Computed values

Hf0.5Zr0.5O2 (polar orthorhombic Pca2₁) doped with Sr on 6.25% of the cation sublattice and charge-balanced by vacancies on 3.12% of O sites (clamped to the polar phase's (001) plane at +2% biaxial strain, in its own lowest orientation, one quasi-random Hf15Zr15Sr2O62 cell) was studied in r2SCAN+rVV10, where its ECN of Sr equals 6.2, its average first-shell bond length of Sr equals 2.466 Å, its ECN of Hf equals 6.5, its average first-shell bond length of Hf equals 2.131 Å, its ECN of Zr equals 6.3 and its average first-shell bond length of Zr equals 2.143 Å.

chromium solute at the Σ11[1-10](113) symmetrical tilt grain boundary in face-centered cubic iridium (one solute atom per 0.86 nm²) was studied in RPBE (remark: only its sign in r2SCAN was checked against measurements), where its effect of solute on work of separation, per solute atom, Rice-Wang (positive = cohesion-enhancing, negative = embrittling), ground-state solute site on either fracture surface equals -0.10 eV.

atomic Zn on a single ZrS2 sheet (1T polytype, isolated adatom) was studied in DFT-PBEsol (remark: the same calculation in r2SCAN+rVV10 missed its lab check on barriers), where its hopping barrier along the easiest diffusion direction equals 0.507 eV.

Within r2SCAN+rVV10 on rev-vdW-DF2 geometries, an ordered monolayer of the carboxylic acid C7H6O2 (R-COOH → RCOO* + H*, R = phenyl, H* on a surface anion) on bare AlN(10-10) surface (2.59 molecules per nm², 2 per cell) (remark: this kind of calculation missed its lab check; such changes were mostly too negative) is found to have a WF shift vs. uncoated substrate (flat-band vacuum-level step) of -1.63 eV.

Within PBEsol on r2SCAN geometries, dissolved Ga in trigonal W2C (P-31m, no. 162) (rich limits set by the pure elements or spontaneous vacancies, ignoring other compounds) (remark: not checked against measurements) is found to have an activation energy for interstitial diffusion at equilibrium under W-rich conditions, referenced to the most stable site of 4.24 eV and an activation energy for interstitial diffusion at equilibrium under C-rich conditions, referenced to the most stable site of 4.35 eV.

the V_O + 2H defect close to the a-HfO2/1L-WS2 interface (1.1 Å into the amorphous HfO2 from interface 1) was studied in r2SCAN+rVV10 (remark: one site in one model; the passivant doesn't stay bonded at the defect; the defect moves or rebonds away from this site; this method missed its lab check), where its O-H bond length, charge state +4 equals 0.974 Å, its harmonic O-H stretching-mode wavenumber (q = +4) equals 3621 cm-1, its O-H stretch wavenumber with anharmonic correction, charge +4 equals 3435 cm-1, its harmonic vibrational frequency of the O-D stretch, charge +4 equals 2636 cm-1 and its anharmonic O–D stretching-mode wavenumber (q = +4) equals 2537 cm-1.

Al:HfO2 in the antipolar Pbca phase, 12.5 cation% Al, with compensating V_O on 3.12% of O sites (clamped to the polar phase's (001) plane at +2% biaxial strain, in its own lowest orientation, one quasi-random Hf28Al4O62 cell) was studied in r2SCAN+rVV10 (remark: not checked against measurements), where its smallest pseudocubic lattice constant equals 4.864 Å, its intermediate-length cell edge in the pseudocubic setting equals 5.073 Å and its longest pseudocubic lattice constant equals 5.353 Å.

A complex of Si at the La position and F at the O position in hexagonal La2O3 (charge +1, spin 1/2, on the O site with 6 La at a mean 2.73 Å, about C1 symmetry, nucleus: La with 7 O at 2.32 to 2.88 Å, 3.76 Å from the atom with the most spin) was studied in r2SCAN on HSE06 geometries (remark: hardly checked against measurements for such a metal; this charge is never the stable one; the cell is far too small for this state; the orbital term is left out, and may be large; the isotropic part lacks core polarization), where its A_iso(¹³⁹La) equals 60.2 MHz and its ¹³⁹La dipolar hyperfine term A_dip (A∥ = A_iso + 2A_dip) equals 4.49 MHz.